DFT results

Sn3S2Se2Te2 in P3m1, trigonal (using the Pt3S2Se2Te2 cell parameters) was studied in r2SCAN+D3(BJ) (remark: without LO-TO splitting), where its top zone-centre optical mode equals 309 cm⁻¹.

Within HSE, Zr4WCr in P4/mmm, tetragonal is found to have a V/N of 20.6 Å^3/atom.

Ir7Al in Fm-3m, cubic was studied in r²SCAN, where its electrical resistivity at 300 K equals 8.8 μΩ cm.

Ge4RuP4 in P1, triclinic (biaxially strained by -1.5% in the (001) plane) was studied in vdW-DF3-opt2, where its V/N equals 17.8 Å^3/atom.

Within HSE12, Mn2FeGe in F-43m, cubic (remark: doubtful; without LO-TO splitting) is found to have a top zone-centre optical mode of 193 cm⁻¹.

ordered Ba2AgAs0.5P0.5 in P2/m, monoclinic was studied in GGA-PBEsol, where its bulk modulus K equals 23 GPa.

Within AM05, manganese nickel nitride in P-4m2, tetragonal is found to have a computed E_gap of 0.00 eV.

rutile hafnium dioxide (at 2.5 GPa) was studied in r²SCAN (remark: without LO-TO splitting), where its top zone-centre optical mode equals 814 cm⁻¹. When HfO2 (monoclinic, P21/c) at ambient pressure is measured, the highest zone-centre phonon is 774 cm⁻¹ (highest Raman-active mode, Raman spectroscopy).

LaCuGa2Al in Imm2, orthorhombic (using the LaPtGa2Al cell parameters) was studied in GGA-PBEsol, where its D(E) averaged from about 0.2 eV below to about 0.2 eV above EF equals 0.285 states/eV per atom, its direction-averaged ωp equals 4.258 eV and its bulk resistivity × MFP, directional mean equals 19.28 10⁻¹⁶ Ω m².

Hg2CuSbS4 in I-42m, tetragonal was studied in r2SCAN+SOC, where its heat of formation equals -0.19 eV atom⁻¹.

CsLiMgS2 in C2/m, monoclinic was studied in r²SCAN, where its V/N equals 25.2 Å^3/atom.

BaZrN2 in I-42d, tetragonal was studied in r²SCAN, where its directionally averaged hole effective mass (harmonic mean) equals 0.889 m₀ and its relative energy E_rel (reference: P4/nmm structure) equals 82.29 meV per atom.